Calculated properties

Crystal & Symmetry & Case & measured & Functional & Remark & Result \\
\hline
wurtzite aluminium antimonide & - & - & AlSb (F-43m): band gap = 1.6 eV (300 K) & HSEsol & - & theoretical energy gap 1.6 eV \\
Pd$_{3}$NiGe$_{4}$ & Pm & pressure: 7.5 GPa & - & DFT (r2SCAN) & - & DOS near E$_{F}$ (about ±0.2 eV) 0.242 states/eV per atom \\
ordered Sn$_{0.5}$Ge$_{2.5}$N$_{4}$ & R-3m & ε$_{biax}$ = -2.4% in the (11-20) plane & - & DFT (PBEsol) & - & theoretical energy gap 1.4 eV \\
K$_{2}$Br$_{3}$ & R-3c & pressure: 8 GPa & - & CHGNet 0.3.0 (machine-learned potential) & doubtful: it relaxed to a cell whose proportions differ from the given one's by over 8% & volume per atom 27 Å³ per atom \\
sphalerite-type cadmium(II) telluride & - & - & band gap = 1.5 eV (zinc blende) & PBE+D3(BJ) & - & theoretical E$_{g}$ (direct) 0.691 eV \\
CrHfCN & Pm & keeping the CrTiCN lattice & - & DFT (PBEsol) & - & average distance from each atom to its closest neighbor 2.029 Å; average distance from the Hf site to its 6 nearest neighbors 2.147 Å \\
CaY$_{6}$Ag & P-6m2 & - & - & DFT (PBE) & - & ρ 4.570 g/cc; average distance from each atom to its closest neighbor 3.477 Å; unit cell dimension a 7.124 Å; unit-cell parameter c 5.633 Å; average distance from the Ca site to its 12 nearest neighbors 3.522 Å \\
Ta$_{3}$W$_{2}$N$_{5}$ & Amm2 & - & - & MACE-MPA-0 (machine-learned potential) & - & volume per atom 10 Å³ per atom \\
Ba$_{2}$ScTaO$_{6}$ & P4/mmm & - & - & rSCAN & - & volume per atom 14 Å³ per atom \\
NiPtAsI & P3m1 & - & - & DFT (PBE) & - & E$_{form}$ 0.0 eV/atom \\
monoclinic Ta$_2$ScLaO$_8$ & Cm & biaxial ε$_∥$ = -1.5%, (001) plane & - & DFT (PBEsol) & - & total energy per atom referenced to zero strain 4.530 meV per atom; avg. in-plane stress (+ = tension) -3.663 GPa \\
VHf$_{2}$NbO$_{8}$ & Cmm2 & - & - & DFT (r2SCAN) & - & largest atomic spin magnetic moment 1.739 μB \\
ScTeCl & - & sheet & - & DFT (PBE) & - & theoretical energy gap 2.0 eV \\
VTe2 & - & sheet & - & DFT (LDA) & - & net magnetic moment μ 0.1 μB per atom \\
CdZn3S2Se2 & R3m & +2.4% biaxial strain in the (11-20) plane & - & DFT (r2SCAN) & - & wavenumber of the lowest-lying optical phonon at the Brillouin zone centre (negative if imaginary) 39.66 1/cm; mean high-frequency relative permittivity 6.015; n$_{∞}$ (orientational average) 2.453 \\
Ta$_{2}$NbN$_{3}$ & P-6 & - & - & PET-OMAD-S (machine-learned potential) & - & C44 194.3 GPa; Poisson's ratio (Voigt–Reuss–Hill average) 0.254; isotropic aggregate V$_{P}$ 6.453 km/s; shear sound speed (polycrystalline) 3.708 km/s; Debye temperature Θ$_{D}$ from the average sound velocity 546.7 K \\
In$_{2}$BiF & P4/nmm & ε$_{biax}$ = -0.8% in the (001) plane & - & DFT (LDA) & - & volume per atom 24 Å³ per atom \\
ordered Si$_{0.125}$Ge$_{0.875}$ & Pmm2 & +2.25% [100]/[010] shear strain & - & DFT (r2SCAN) & - & wavenumber of the lowest-lying optical phonon at the Brillouin zone centre (negative if imaginary) 80.56 1/cm \\
InBNP & P3m1 & pressure: 5 GPa & - & DFT (PBE) & - & wavenumber of the lowest-lying optical phonon at the Brillouin zone centre (negative if imaginary) 125.9 1/cm \\
soda ash (Na$_{2}$CO$_{3}$) & C2/m & ε_[001] = +3%, uniaxial & - & PBE+D3 & - & effective mass of electrons 0.61 m0 \\
BAlAsSb & P3m1 & at 4 GPa & - & DFT (PBEsol) & - & volume per atom 20 Å³ per atom \\
Bi$_{2}$Te & P-3m1 & biaxially strained by +1.5% in the (0001) plane, cell otherwise fixed & - & DFT (LDA) & - & theoretical energy gap 0.0 eV \\
PbZnTe$_{2}$ & P3m1 & - & - & DFT (r2SCAN) & - & effective mass of electrons 0.72 m0 \\
Mg$_{2}$SO & P4/mmm & biaxially strained by +1% in the (001) plane, cell otherwise fixed & - & BLYP & - & total energy per atom referenced to zero strain 1.950 meV per atom; avg. in-plane stress (+ = tension) 2.065 GPa \\